Computed values

r2SCAN gives CrCm₂O₆ [C2/c, No. 15] an energy of formation of -2.88 eV/atom. r2SCAN+U predicts that MgMn₂V₂O₈ [Amm2, No. 38] has an energy of formation of -2.39 eV/atom.